* Si2COS (Cc): PBEsol lattice constant a 9.319 Å, lattice constant b 6.175 Å, lattice constant c 5.451 Å, density 2.465 g/cm³, mean distance to the nearest neighbour 1.783 Å, β of the conventional cell 93.04 °
* hexagonal rhenium diboride, Se on the B site, 1 in 16: r2SCAN lattice constant a 2.959 Å, lattice constant c 7.543 Å, mean distance from the doped site to its 3 nearest neighbours 2.094 Å, change in volume per atom 5.042 %
* SnBiSbSe4 (R3m), As substituting for Se (next to 3 Bi and 3 Sb), 1 in 16: rev-vdW-DF2 lattice constant a 4.131 Å, lattice constant c 39.10 Å, mean distance from the doped site to its 6 nearest neighbours 2.978 Å, change in volume per atom -1.699 %
* tetragonal GaAl₄P₅ (I-4), Se on the P site (next to 4 Al), 6.67% Se: PBE lattice constant a 8.699 Å, lattice constant c 5.537 Å, mean distance from the doped site to its 4 nearest neighbours 2.541 Å, change in volume per atom 0.410 %